a-InGaZnO (In:Ga:Zn = 2:1:2), O atom (neighbours Ga at 1.87 Å (which has 4 O), In at 2.06 Å (4 O), In at 2.09 Å (5 O)), quenched sample no. 7, free of defects, convolved with a 1 eV broadening function, energies calibrated on the observed peak of ZnO by LAK with a full core hole on r2SCAN geometries (remark: not checked against measurements; a learned potential made the glass) => oxygen K-edge photoabsorption cross section at peak 1 of 4 0.76 Mb, O K-edge XANES peak height (absolute cross section, 2nd of 4 peaks) 0.71 Mb, O K-edge NEXAFS cross section at the 3rd of 4 maxima 0.72 Mb, absolute height of the 4th of 4 oxygen K-edge XAS peaks 0.92 Mb
uncovered (111) face of copper, N atom (bonded to 2 C and Si) of intact adsorbed SiMe(NMe2)3, adsorbate coverage of 1.14 per nm² by r2SCAN ΔSCF on r2SCAN+rVV10 geometries (remark: its lab check passed, but had no case like this; the hole is probably overscreened in this small cell; a charge-transfer final state, so the main line may lie higher) => N 1s binding energy (referenced to the Fermi level, calibrated to one measured line) 399.96 eV
vacant O site near the junction of SiO2 with the (110) surface of Si, 2.4 Å from interface 1 in a-SiO2, coordinated by 2 Si by TASK (remark: one site in one model; not converged with the cell's size; the same calculation in HSE06 missed its lab check) => defect effective U parameter centered on charge state +1 -2.75 eV
SiMe3(NHSiMe3) adsorbed on fluorinated bixbyite Y2O3(111), with 3.1 bridging F per nm², 0.52 intact molecules per nm² by ωB97M-V//r2SCAN+rVV10 (remark: not checked against measurements) => energy of adsorption, negative when adsorption is favorable -1.25 eV
amorphous In-Zn oxide (In:Zn = 2:1), Zn atom (bonded to 4 O; 3.10 Å from the defect) at two interstitial H from a split H2 (charge 0; as one H on metal and a hydroxyl; the metals nearest to either H are Zn at 1.6 Å, Zn at 1.7 Å, In at 2.6 Å, Zn at 2.6 Å and In at 2.6 Å) by HSE06 on r2SCAN geometries (remark: such values missed their lab check; a learned potential made the glass; the sign means little, as η is near 1) => C_Q (e²qQ/h) of ⁶⁷Zn -10.9 MHz
clean (100)-oriented TiN surface, C atom (in C4H10N; bonded to 2 H, N and C; one of 2 alike) of the adsorbed product of the step Ta(NtBu)(NEt2)3 → Ta(NtBu)(NEt2)2* + NEt2*, adsorbate coverage of 0.86 per nm² by r2SCAN ΔSCF on r2SCAN+rVV10 geometries (remark: its lab check passed, but had no case like this; the product may have lower forms; the hole is probably overscreened in this small cell) => C 1s binding energy (referenced to the Fermi level, calibrated to one measured line) 286.38 eV
Cl transfer to the surface (SiH3Cl* → SiH3* + Cl*) on the Si-terminated NbSi2(10-12) slab with a preadsorbed I layer of 5.2 atoms nm⁻², surface cell area 1.53 nm² by r2SCAN+rVV10//rev-vdW-DF2 (remark: not checked against measurements; the layer rearranges into a higher form than its reference, and a lower one may exist; an adsorbed state may be short-lived) => ΔE_rxn (species adsorbed separately) -0.74 eV
bare Ge(100), with buckled dimers (p(2×2)), one impact of a neutral 50 eV Ar atom, incident along the normal, on a line that passes 0.78 Å from Ge 3.0 Å below the top and 1.28 Å from Ge 4.4 Å below the top, slab at 0 K by DFT (r2SCAN) (remark: not checked against measurements; not converged with the k-mesh; one trajectory, not a mean) => post-impact energy of the relaxed slab and all species leaving it, kinetic energy excluded, with respect to the original slab and the isolated projectile 12.22 eV
a-InGaO (In:Ga = 1:1), In atom (bonded to 6 O; 2.77 Å from the defect) at interstitial H (charge -1; as H on metal; nearest metals Ga at 1.5 Å, In at 2.0 Å, In at 2.8 Å, Ga at 3.1 Å and In at 3.5 Å) by DFT (r2SCAN) (remark: not checked against measurements; a learned potential made the glass; usually not the lowest form at this charge; without the cell's charged background, about 0.2 eV higher per unit of positive charge; with the core hole its sign may differ) => In 1s XPS binding energy shift (initial-state approximation) referenced to the mean of all In sites in the defect-free film -0.16 eV, In 1s binding energy shift in the initial-state approximation, relative to the same atom without the defect 0.09 eV
interface model of monoclinic HfO2(001) on a-SiO2, O atom (bonded to 2 Hf at 1.91 to 1.95 Å with an angle of 141°; 5.1 Å from the defect's centre; 1.0 Å into the monoclinic HfO2 from the interface) at interstitial H (charge -1; 4.2 Å into the monoclinic HfO2 from the interface) in a stack by HSE06 ΔSCF (remark: atoms' shifts narrowly missed their lab check; one small model of the interface) => O 1s CLS vs. the same atom with the defect absent -0.28 eV
OH-terminated α-cristobalite SiO2(101), 4.9 single SiOH/nm², reaction O-H* + FeCp2 → O-Fe(C5H5)* + CpH (first ligand exchange), 1.63 nm² surface cell by rev-vdW-DF2//r2SCAN+rVV10 (remark: not checked against measurements; the path was followed in a higher electronic state) => energy change from separated reactants to products still adsorbed on the surface 1.02 eV, desorption energy E_des (gaseous product) 1.03 eV
a-InGaZnO (In:Ga:Zn = 10:1:1), In atom (bonded to 5 O; 3.89 Å from the defect) at interstitial H (charge -1; as a hydroxyl; nearest metals In at 2.4 Å, In at 2.5 Å, In at 2.7 Å, In at 2.9 Å and Ga at 3.2 Å) by HSE06 on r2SCAN geometries (remark: such values missed their lab check, which had only other elements; a learned potential made the glass; it may ionize in a larger cell; metals trap two of the electrons, and in HSE06 such forms are almost never as stable as charge +1; includes a lasting rearrangement of the glass) => ¹¹⁵In nuclear quadrupole coupling constant (C_Q) 355 MHz